First-principles data

Q: What does r2SCAN+rVV10 give for a-Te-As-Ge (27 at.% As and 22 at.% Ge, balance Te) (remark: a learned potential made the glass)?
A: The harmonic heat capacity (500 K) is 0.243 J/(g K) and the harmonic heat capacity (600 K) is 0.244 J/(g K).

Q: What does DFT-r2SCAN give for amorphous Zr67W33 (remark: a learned potential made the glass; some cells are partly ordered)?
A: The harmonic heat capacity (500 K) is 0.202 J/(g K) and the harmonic heat capacity (600 K) is 0.203 J/(g K).